Computed values

At the DFT-PBE level, the (110) surface of LiPN2 (space group I-42d) (9.7 Å film) shows an ionisation energy of 6.08 eV.